When the removal of one surface atom as H2O(g) on α-quartz SiO2(10-10) with 7.6 vicinal silanols per nm², after adsorbing 6.1 HF per nm² (1.31 nm² cell) is calculated with RPBE//r2SCAN+rVV10 (remark: not checked against measurements; an upper bound), the removal energy of the most easily removed site found, with surface species providing any ligands is 0.36 eV. We ran r2SCAN+rVV10 on the removal of one surface atom as MgF2(g) on fluorinated MgO(111), with 13.1 bridging F per nm², after adsorbing 8.7 HF per nm² (0.92 nm² cell) (remark: not checked against measurements; a rebuilt layer, which a real surface needn't reach; an upper bound) and found that its removal energy of the most easily removed site found, with surface species providing any ligands is 5.17 eV. When the removal of one surface atom as Ti(g) on TiN(100) + 16.8 S/nm² (adsorbed on the bare surface) (surface area of 0.71 nm² per cell) is calculated with r2SCAN+rVV10 (remark: not checked against measurements; a rebuilt layer, which a real surface needn't reach; an upper bound; the slab may be too thin), the removal energy of the most easily removed site found, with surface species providing any ligands is 10.71 eV. We ran rev-vdW-DF2//r2SCAN+rVV10 on the removal of one surface atom as H2O(g) on initially bare α-MoO$_3$(010) slab carrying 10.8 adsorbed HBr per nm² (surface area of 1.29 nm² per cell) (remark: not checked against measurements; a rebuilt layer, which a real surface needn't reach; an upper bound; the slab may be too thin) and found that its removal energy of the most easily removed site found, with surface species providing any ligands is 0.88 eV. We ran HSE06//r2SCAN+rVV10 on the removal of one surface atom as SiF(g) on F-covered Si(111) at 3.9 F atoms/nm², starting from the clean (2×2) reconstruction with adatoms and rest atoms (surface area of 1.53 nm² per cell) (remark: not checked against measurements; an upper bound) and found that its removal energy of the most easily removed site found, with surface species providing any ligands is 4.28 eV. When the removal of one surface atom as NbBr5(g) on initially bare Nb(110), after adsorbing 13.0 Br per nm² (0.92 nm² cell) is calculated with rev-vdW-DF2//r2SCAN+rVV10 (remark: not checked against measurements; a rebuilt layer, which a real surface needn't reach; an upper bound), the removal energy of the most easily removed site found, with surface species providing any ligands is 0.60 eV. When the removal of one surface atom as CH4(g) on hexagonal 4H-SiC(11$\bar{2}$0), initially bare, with H adsorbed at 18.6 per nm² (surface area of 1.07 nm² per cell) is calculated with rev-vdW-DF2//r2SCAN+rVV10 (remark: not checked against measurements; a rebuilt layer, which a real surface needn't reach; an upper bound), the removal energy of the most easily removed site found, with surface species providing any ligands is 3.15 eV. We ran r2SCAN+rVV10 on the removal of one surface atom as H2O(g) on pristine hexagonal-phase La$_2$O$_3$(0001) slab after HCl adsorption at 5.8 per nm² (surface area of 1.20 nm² per cell) (remark: not checked against measurements; a rebuilt layer, which a real surface needn't reach; an upper bound) and found that its removal energy of the most easily removed site found, with surface species providing any ligands is 1.53 eV.